DFT results

According to GGA-PBEsol, Sc3Nb3Rh4In6 [Amm2] has a D(E) averaged from about 0.4 eV below to about 0.4 eV above EF of 0.604 states/eV per atom.

According to DFT-LDA, CaLaInSn [Amm2] has a formation energy of -0.68 eV atom⁻¹.

According to HSE, Al5As3Se3 [Pmm2] (P = 0.5 GPa) has a volume per atom of 23.8 Å3/atom.

According to HSE, double perovskite Ca2MgWO6 has a strong-absorption edge at α = 10 × 10⁴ cm⁻¹ of 5.059 eV, a reflectance at 589 nm of 12.46 %, a real part of the complex refractive index at 589 nm of 2.091, an extinction coefficient at 589 nm of 0.000, a real part of the complex refractive index at 193 nm of 1.754 and an extinction coefficient at 193 nm of 1.403.